GGA-PBEsol run on cubic Ag3Pt (Pm-3m), relaxed using the r2SCAN functional finished: mean Fermi velocity = 9.86 ×10⁵ m/s
r²SCAN on HSE06 geometries run on alpha-quartz SiO2 (P3221), Au on Si's site, charge +1, spin 1, about C1 symmetry finished: net spin on all the Au atoms = 0.40 electrons, net spin on all the O atoms = 1.62 electrons, net spin on all the Si atoms = -0.02 electrons
r²SCAN+rVV10 run on tetragonal (P42/nmc) HfO2 with Sc on 6.25% of the cation sites and compensating vacancies on 1.56% of the O sites, clamped to the polar phase's (111) plane at +3% biaxial strain, in its own lowest orientation, one quasi-random Hf30Sc2O63 cell (remark: the tetragonal cell is distorted, and is tetragonal only on average) finished: mean Bader charge of Sc = 2.11 e, mean Bader charge of Hf = 2.73 e, mean Bader charge of O = -1.37 e
ωB97X-D3(BJ) run on reaction intermediate (AlH(CH3)2 + SiCl2 → Al(SiHCl2)(CH3)2, insertion, gas phase), singlet, both breaking and forming bonds present, off the reaction path finished: Al-H distance (bond that the reaction breaks) = 1.79 Å, Al-H Mayer bond order (bond that the reaction breaks) = 0.35, Al-Si distance (bond that the reaction forms) = 2.90 Å, Al-Si Mayer bond order (bond that the reaction forms) = 0.19, Si-H distance (bond that the reaction forms) = 1.65 Å, Si-H Mayer bond order (bond that the reaction forms) = 0.58
HSE run on oxygen interstitial in melt-quenched amorphous InGaZnO4 (3 K/ps), at a site where it rests at charge 0 as a peroxide ion, with O bonded to Zn at 2.08 Å, Ga at 2.20 Å, Zn at 2.21 Å, and O bonded to Ga at 1.93 Å, In at 2.20 Å, Fermi level at the conduction band minimum, against ½O2 (remark: a learned potential made the glass; not checked against measurements, and a related check on crystals missed; a single hole may be bound too weakly; one site in one model) finished: formation energy (charge -1) = 0.01 eV
r²SCAN+rVV10//rev-vdW-DF2 run on CHCHCHCHC adsorbed on Ru(10-15) (remark: the same calculation in rev-vdW-DF2 missed its lab check) finished: formation energy (against CH4(g) and H2(g)) = 3.90 eV
r²SCAN-D4//ωB97X-D3(BJ) run on gas-phase dissociative electron attachment e⁻ + WEtCl5 → WEtCl4 + Cl⁻ (remark: not checked against measurements) finished: thermochemical threshold energy at 0 K = -1.37 eV
ωB97M-V/SMD//B3LYP-D4 run on Si–C bond cleavage by aqueous HF2⁻ in the low-k organosilicate cluster model Si(OH)2F-CH3, with 3 extra water molecules treated explicitly, 1 mol L⁻¹ etchant, direct pathway involving no adduct (remark: this method missed its lab check; the change with temperature is unreliable) finished: Gibbs energy barrier at 80 °C (largest rise from the reactants or any minimum reached first) = 153.4 kJ/mol, log10 of the Eyring rate per bond in s⁻¹ (80 °C, 1 mol/L of etchant) = -9.8